- FePdSe4 (P-1): PET-OMat-S (machine-learned potential) bulk modulus B 96 GPa
- nitrogen (P2_1): r²SCAN+D3(BJ) V/N 19.4 A^3/atom
- Ga2In2LuN5 (Immm): DFT (PBEsol) computed Eg 0.71 eV
- NiMn4Ta5 (P4/mmm), under an applied pressure of 12 GPa: r2SCAN meta-GGA D(E) averaged from about 0.2 eV below to about 0.2 eV above EF 0.543 states/eV per atom
- InPd5Co4 (P4/mmm): MACE-MPA-0 (machine-learned potential) (remark: without LO-TO splitting) ω_max(Γ) 196 1/cm
- Zn6ScY (P4/mmm): DFT (PBEsol) computed Eg 0.00 eV
- Pd5Ru (C2/m), +1.6% uniaxial deformation along [100]: SCAN D(E) averaged from about 0.2 eV below to about 0.2 eV above EF 1.529 states/eV per atom
- VTi3C3N (R3m): PBEsol+DMFT largest paramagnetic-state d-shell local moment at long times 0.133 μB, maximum equal-time d-shell moment 1.731 μB, mass enhancement m*/m 1.130
- SrMg2Hg2 (I4/mmm): PET-OMat-S (machine-learned potential) softest optical mode frequency at q = 0 (negative if unstable) 47.90 1/cm
- Ga2ZnV (I-4m2), +2.4% uniaxial deformation along [001]: LDA (VWN) D(E) averaged from about 0.2 eV below to about 0.2 eV above EF 0.475 states/eV per atom, mean Fermi velocity ⟨vF⟩ 3.745 10⁵ m/s
- InGeTe3 (P2_1/m): r2SCAN meta-GGA D(E) averaged from about 0.2 eV below to about 0.2 eV above EF 0.297 states/eV per atom
- Mn4TaTi3 (Pmmm): vdW-DF3-opt1 D(E) averaged from about 0.4 eV below to about 0.4 eV above EF 1.084 states/eV per atom
- SbS (C2/m): DFT-LDA D(E) averaged from about 0.2 eV below to about 0.2 eV above EF 0.155 states/eV per atom, mean Fermi velocity ⟨vF⟩ 4.175 10⁵ m/s
- Cu2InAlS2Se2 (P1), at 3 GPa: DFT (PBEsol) V/N 20.2 A^3/atom
- SnGe5Se5Te (P2/m), under an applied pressure of 3 GPa: r2SCAN meta-GGA reflectivity at 589 nm 74.92 %, real part of the complex refractive index at 589 nm 4.350, imaginary refractive index (589 nm) 6.384, real part of the complex refractive index at 193 nm 1.045, imaginary refractive index (193 nm) 1.379
- HfSeBr2 (R3m): r2SCAN meta-GGA (remark: doubtful) electron band mass 1.79 m0